Calculated properties

Task: estimate the r²SCAN result for PtFe2B (space group Cmcm, No. 63).
Answer: volume 11.2 Å³ per atom

Q: What does r²SCAN give for Ni3GeSi5 (space group P3m1)?
A: The volume is 13.4 Å³ per atom.

Task: estimate the r²SCAN result for Ra3SiO5 (space group I4/mcm, No. 140).
Answer: density 8.01 g/cm³, energy above competing phases -3 meV/atom and cohesive energy 5.61 eV/atom

Task: estimate the r²SCAN result for CuKCO3 (space group Cmce, No. 64).
Answer: bulk modulus 34 GPa

Q: What does r²SCAN give for PtEr (space group Pm-3m, No. 221) (remark: 4f moments left out)?
A: The net magnetic moment is 0.00 μB per atom.

Task: estimate the r2SCAN+U result for a neutral O vacancy in KFeGe2SiO8 (space group P-1).
Answer: change of the net moment by a vacancy 0.00 μB

Task: estimate the r²SCAN result for Ca5Ba3Na2B6N12 (space group P2/m, No. 10).
Answer: volume 14.9 Å³ per atom

Task: estimate the HSE06 result for Cd2AgTlS4 (space group P2221, No. 17).
Answer: calculated band gap 1.04 eV